Simulation summary

We ran HSE06 on holes in DyCuW2O8 (P-1) and found that its highest power factor over relaxation time (300 K) is 7.3 ×10¹⁰ W/(m K² s), its highest power factor over relaxation time (600 K) is 13 ×10¹⁰ W/(m K² s) and its highest power factor over relaxation time (900 K) is 14 ×10¹⁰ W/(m K² s).